Computed values

- Cl_i in a-In-Ga-Zn-O (In:Ga:Zn = 2:3:1), position occupied in the -1 charge state by chloride, with In–Cl bond distances of 2.47 and 2.67 Å, εF at the CBM, Cl chemical potential taken from ½Cl2: DD-PBE0 (remark: a learned potential made the glass; not checked against measurements; one site in one model) energy of formation for charge state -1 -0.88 eV
- the gas-phase dissociative ionization e⁻ + CF2ICF2I → CF2ICF2 + I⁺ + 2 e⁻, parent molecule: tetrafluoro-1,2-diiodoethane: CCSD(T)//ωB97X-D3(BJ) 0 K thermochemical limit for the reaction 12.41 eV
- F adsorbed on clean NiAl(110), coverage 4.3 nm⁻², 0.92 nm^2 surface supercell: rev-vdW-DF2//r2SCAN+rVV10 (remark: a rebuilt layer, which a real surface needn't reach; r2SCAN+rVV10 missed its lab check on level shifts) work function 5.66 eV, work function shift with respect to the unmodified surface 0.77 eV
- reactant complex (RC) for the abstraction AlH(CH3)2(g) + H(g) → Al(CH3)2(g) + H2(g), spin-1/2 state: PBE0-D3(BJ)//ωB97X-D3(BJ) (remark: not checked against measurements) enthalpy relative to the separated reactants at 298 K -50.4 kJ mol⁻¹